Calculated properties

| Compound | System | Functional | Result |
|---|---|---|---|
| intermediate that forms as the HF2⁻ ion splits the Ge–O bond of an aqueous Ge(OH)3-OGe(OH)3 cluster used to model GeO2 | 2 further explicit waters, etchant at 1 mol/L, associative path; at this point: adduct | ωB97M-V/SMD//B3LYP-D4 | WBI of the Ge–O bond to the leaving group 0.55; q_IAO(central Ge) 1.76 e; net atomic charge of the leaving O from IAO population analysis -0.95 e; Wiberg bond index (WBI) for the new Ge-F bond 0.48 |
| second transition state (TS2) on the pathway in which OH⁻ attacks Ge(OH)3-OGe(OH)3 (a cluster representing GeO2) in water and breaks its Ge–O bond | no further explicit waters, etchant at 1 mol/L, associative path; at this point: Ge-O breaks | ωB97M-V/SMD//B3LYP-D4 | WBI of the Ge–O bond to the leaving group 0.14; q_IAO(central Ge) 1.74 e; net atomic charge of the leaving O from IAO population analysis -1.05 e |
| INT2 for Ge–O bond cleavage in Ge(OGeH3)(OH)2-OGeH3 (GeO2 cluster model) by aqueous HF2⁻ | 3 further explicit waters, etchant at 1 mol/L, associative path; at this point: adduct | ωB97M-V/SMD//B3LYP-D4 | WBI of the Ge–O bond to the leaving group 0.41; q_IAO(central Ge) 1.75 e; net atomic charge of the leaving O from IAO population analysis -0.80 e; Wiberg bond index (WBI) for the new Ge-F bond 0.50 |
| INT2 for Ge–O bond cleavage in Ge(OH)3-OGe(OH)3 (GeO2 cluster model) by aqueous HF2⁻ | 6 further explicit waters, etchant at 1 mol/L, associative path; at this point: adduct | ωB97M-V/SMD//B3LYP-D4 | WBI of the Ge–O bond to the leaving group 0.39; q_IAO(central Ge) 1.77 e; net atomic charge of the leaving O from IAO population analysis -0.81 e; Wiberg bond index (WBI) for the new Ge-F bond 0.51 |
| first transition state in the aqueous cleavage of the Ge-O bond of Ge(OH)3-OH by HF with H3O⁺ | 3 further explicit waters, etchant at 1 mol/L, its parts already together, associative path; at this point: Ge-F forms and 2 H transfers | ωB97M-V/SMD//B3LYP-D4 | WBI of the Ge–O bond to the leaving group 0.67; q_IAO(central Ge) 1.77 e; net atomic charge of the leaving O from IAO population analysis -0.81 e; Wiberg bond index (WBI) for the incipient Ge–F bond 0.16 |
| second transition state in the aqueous cleavage of the Ge-O bond of Ge(OH)3-OSiH3 (a cluster model of SiGe's oxide) by OH⁻ | 6 further explicit waters, etchant at 1 mol/L, associative path; at this point: H transfer | ωB97M-V/SMD//B3LYP-D4 | WBI of the Ge–O bond to the leaving group 0.60; q_IAO(central Ge) 1.71 e; net atomic charge of the leaving O from IAO population analysis -1.01 e |
| intermediate in the aqueous cleavage of the Ge-O bond of Ge(OH)3-OSiH3 (a cluster model of SiGe's oxide) by F⁻ | 4 further explicit waters, etchant at 1 mol/L, associative path; at this point: adduct | ωB97M-V/SMD//B3LYP-D4 | WBI of the Ge–O bond to the leaving group 0.57; q_IAO(central Ge) 1.75 e; net atomic charge of the leaving O from IAO population analysis -0.99 e; Wiberg bond index (WBI) for the new Ge-F bond 0.43 |
| first intermediate in the aqueous cleavage of the Ge-O bond of Ge(OH)3-OSiH3 (a cluster model of SiGe's oxide) by acid hydrolysis with H3O⁺ | 6 further explicit waters, etchant at 1 mol/L, associative path; at this point: adduct | ωB97M-V/SMD//B3LYP-D4 | WBI of the Ge–O bond to the leaving group 0.62; q_IAO(central Ge) 1.74 e; net atomic charge of the leaving O from IAO population analysis -0.98 e |
| first transition state in the aqueous cleavage of the Ge-O bond of GeH3-OH by OH⁻ | 3 further explicit waters, etchant at 1 mol/L, associative path; at this point: Ge-O forms and H transfer | ωB97M-V/SMD//B3LYP-D4 | WBI of the Ge–O bond to the leaving group 0.63; q_IAO(central Ge) 0.80 e; net atomic charge of the leaving O from IAO population analysis -0.94 e; Wiberg bond index (WBI) for the incipient Ge–O bond 0.18 |